{"formula": "LiTiPtAl", "sg": "F-43m, #216", "xc": "LMBJ", "remark": "doubtful", "directionally averaged hole effective mass (harmonic mean) [m_e]": 1.187}
{"formula": "Al2SeS", "sg": "P2/m, #10", "xc": "r²SCAN", "directionally averaged hole effective mass (harmonic mean) [m_e]": 1.026}
{"formula": "LuSnSbTe4", "sg": "R3m, #160", "xc": "optPBE-vdW", "directionally averaged hole effective mass (harmonic mean) [m_e]": 0.627}
{"formula": "Ge3Si", "sg": "P-4m2", "case": "at 6 GPa", "xc": "LDA", "directionally averaged hole effective mass (harmonic mean) [m_e]": 0.113}
{"formula": "PbAl2HfSe6", "sg": "R-3, #148", "xc": "LAK", "remark": "doubtful", "directionally averaged hole effective mass (harmonic mean) [m_e]": 0.420}
{"formula": "AgMgAsS4", "sg": "I-4", "xc": "BEEF-vdW", "directionally averaged hole effective mass (harmonic mean) [m_e]": 1.444}
{"formula": "Sc2InYN4", "sg": "R-3m, #166", "xc": "mBJ", "directionally averaged hole effective mass (harmonic mean) [m_e]": 0.482}
{"formula": "Ba2SnS3", "sg": "C2/c, #15", "xc": "r²SCAN", "directionally averaged hole effective mass (harmonic mean) [m_e]": 0.883, "highest Γ-point phonon frequency of the simulation cell [1/cm]": 245.9}
{"formula": "GaPOSe3", "sg": "P1, #1", "xc": "PBEsol", "remark": "doubtful", "directionally averaged hole effective mass (harmonic mean) [m_e]": 1.075}
{"formula": "Na2BiSbSe4", "sg": "P2/m, #10", "xc": "r²SCAN", "remark": "doubtful", "directionally averaged hole effective mass (harmonic mean) [m_e]": 0.785}
{"formula": "GaScAl2N4", "sg": "Cm, #8", "xc": "TASK", "directionally averaged hole effective mass (harmonic mean) [m_e]": 0.676}
{"formula": "HfTiN2Br2", "sg": "P2/m, #10", "xc": "r2SCAN+D3(BJ)", "directionally averaged hole effective mass (harmonic mean) [m_e]": 1.205, "highest Γ-point phonon frequency of the simulation cell [1/cm]": 717.1, "formation energy referenced to the R-3m phases of TiNBr and HfNBr [meV atom⁻¹]": 15.57}
{"formula": "RaInO6I", "sg": "P312, #149", "xc": "r²SCAN", "remark": "doubtful", "directionally averaged hole effective mass (harmonic mean) [m_e]": 2.845}
{"formula": "Rb2NaLiS2", "sg": "P-4m2, #115", "xc": "r²SCAN", "directionally averaged hole effective mass (harmonic mean) [m_e]": 1.302}
{"formula": "Sr4Sn2TeSe5", "sg": "C2/m", "xc": "r²SCAN", "directionally averaged hole effective mass (harmonic mean) [m_e]": 0.458}
{"formula": "Tl2ZnF4", "sg": "I4/mmm, #139", "xc": "TASK", "directionally averaged hole effective mass (harmonic mean) [m_e]": 1.863}
{"formula": "Ga4AlSbAs4", "sg": "R3m", "xc": "r²SCAN", "remark": "doubtful: the gap is so narrow that the bands may be inverted", "directionally averaged hole effective mass (harmonic mean) [m_e]": 0.136}
{"formula": "half-Heusler TiIrAs", "sg": "F-43m, #216", "xc": "mBJ", "directionally averaged hole effective mass (harmonic mean) [m_e]": 0.448}
{"formula": "Ca2SeH2", "sg": "I4/mmm", "xc": "PBEsol", "directionally averaged hole effective mass (harmonic mean) [m_e]": 0.681, "Voigt–Reuss–Hill shear modulus [GPa]": 29.96, "Hill-averaged Young's modulus [GPa]": 75.46, "C11 [GPa]": 130.1, "C12 [GPa]": 12.86}
{"formula": "Cs2WO2S2", "sg": "C2/c, #15", "xc": "PBEsol", "remark": "doubtful", "directionally averaged hole effective mass (harmonic mean) [m_e]": 2.655}
{"formula": "K2TaSBr5", "sg": "I4mm", "xc": "TASK", "remark": "doubtful", "directionally averaged hole effective mass (harmonic mean) [m_e]": 1.348}
{"formula": "ZnAlAsS", "sg": "R3m", "xc": "PBEsol", "directionally averaged hole effective mass (harmonic mean) [m_e]": 0.265, "Voigt–Reuss–Hill shear modulus [GPa]": 36.88, "Hill-averaged Young's modulus [GPa]": 94.65, "C11 [GPa]": 129.0, "C12 [GPa]": 47.28}
{"formula": "CaHfN2", "sg": "I-42d", "xc": "PBEsol", "directionally averaged hole effective mass (harmonic mean) [m_e]": 1.223, "Voigt–Reuss–Hill shear modulus [GPa]": 26.97, "Hill-averaged Young's modulus [GPa]": 73.08, "C11 [GPa]": 204.6, "C12 [GPa]": 75.53}
{"formula": "AlGa2P2Sb", "sg": "Cm, #8", "xc": "AM05", "remark": "doubtful", "directionally averaged hole effective mass (harmonic mean) [m_e]": 0.187}
{"formula": "GaAl4P5", "sg": "Imm2", "xc": "r2SCAN+D4", "directionally averaged hole effective mass (harmonic mean) [m_e]": 0.339}
{"formula": "Bi4TeSe5", "sg": "Cm", "xc": "LDA", "remark": "doubtful: the gap is so narrow that the bands may be inverted", "directionally averaged hole effective mass (harmonic mean) [m_e]": 0.292}
{"formula": "Ca2ZrTiN4", "sg": "P4mm, #99", "xc": "LDA", "directionally averaged hole effective mass (harmonic mean) [m_e]": 0.477}
{"formula": "LiTiPdAl", "sg": "F-43m, #216", "xc": "LDA", "directionally averaged hole effective mass (harmonic mean) [m_e]": 1.212}
{"formula": "CaZrO3", "sg": "R-3c", "xc": "HLE17", "remark": "doubtful", "directionally averaged hole effective mass (harmonic mean) [m_e]": 0.919}
{"formula": "CsMgSb", "sg": "P4/nmm, #129", "xc": "TASK", "directionally averaged hole effective mass (harmonic mean) [m_e]": 0.642}
{"formula": "InGaAlAs3", "sg": "Pmm2, #25", "xc": "PBEsol", "directionally averaged hole effective mass (harmonic mean) [m_e]": 0.095, "Voigt–Reuss–Hill shear modulus [GPa]": 35.39, "Hill-averaged Young's modulus [GPa]": 89.92, "VRH Poisson's ratio": 0.270, "empirical-model Hv [GPa]": 5.344}
{"formula": "HgP2", "sg": "Pna21", "xc": "HLE17", "directionally averaged hole effective mass (harmonic mean) [m_e]": 0.532}